DFT results

In3Te (space group R-3m)
functional: HSE03+SOC
density of states within about 0.2 eV of the Fermi level: 0.368 states/eV per atom
mean Fermi velocity: 10.02 10⁵ m/s

Ni6Pt4Co3Fe (space group Pm)
functional: DFT (PBEsol)
density of states within about 0.4 eV of the Fermi level: 1.236 states/eV per atom
spin polarisation near the Fermi level: -61.56 %
largest spin moment on one atom: 2.841 μB
energy of mixing from Co2Pt2Ni3 and Fe2Pt2Ni3 in the R-3m structure: -4.741 meV/atom

Ga2Ni5Sb (space group I4/mmm), (100) facet, 5.6 Å thick film
functional: DFT (PBEsol)
work function: 4.69 eV

AuPtScMg (space group F-43m), (110) facet, 4.6 Å thick film
functional: r²SCAN+SOC
remark: doubtful
density of states within about 0.2 eV of the Fermi level: 0.642 states/eV per atom

SiAs2, neutral vacancy on the Si sublattice (site 1 of 2) in a sheet, 48 atoms per supercell
functional: DFT-LDA
ionization potential: 4.95 eV

ThCs2I6 (space group P-3m1)
functional: DFT (PBEsol)
hole mass (harmonic mean over directions): 0.973 m_e
shear modulus (Hill average): 3.38 GPa
Young's modulus (Hill average): 9.10 GPa
elastic constant C11: 20.76 GPa
elastic constant C12: 7.28 GPa

CdHg2S3 (space group I-4m2)
functional: Stillinger-Weber (force field)
volume: 25.0 Å³/atom

NiPd2 (space group C2/m)
functional: MEAM (force field)
volume: 13.7 Å³/atom

WHfC (space group P31m), Nb atom occupying a W lattice site, doped with 11.1% niobium
functional: HSE06 hybrid DFT
density of states within about 0.4 eV of the Fermi level: 0.364 states/eV per atom

In6P2As3Sb (space group P2/m)
functional: HSE06 hybrid DFT
calculated band gap: 0.00 eV

MnCo2Se6 (space group C2/m), sheet, 2 layers
functional: HISS
remark: doubtful: the cells may be in different spin or electronic states, so their differences needn't come from the stated change
magnetic moment: 0.23 μB/atom

Mn3Ta2Si (space group P6_3/mmc), (10-10) facet, 4.2 Å thick film
functional: r2SCAN meta-GGA
magnetic moment: 1.51 μB/atom

TaCuSrS4 (space group P2_1/m), (110) facet, 9.2 Å thick film
functional: r2SCAN meta-GGA
ionization potential: 5.64 eV

BiCuCa (space group F-43m)
functional: PET-MAD-S 1.6 (machine-learned potential)
volume: 24.6 Å³/atom

Ru4Al4NiCu (space group P4/m)
functional: optB88-vdW
remark: doubtful: it includes the strain energy of another functional's geometry
formation energy: -0.43 eV/atom

CdBa, thin (110)-oriented layer, approximately 9 Å thick, with Ca on the outermost Ba sites
functional: r2SCAN meta-GGA
work function: 3.08 eV